α-cristobalite SiO2(101) with 4.9 Si-H per nm², aniline adsorbed, 1.63 nm² cell
functional: transition-state theory on rev-vdW-DF2//r2SCAN+rVV10
remark: not checked against measurements
log10 of the molecular desorption rate constant in s⁻¹ at 150 °C: 12.9